Computed values

At the GGA-PBEsol level, the (11-20) In2CS surface [R3m] (5.7 Å thick film) shows an electron affinity of 4.36 eV.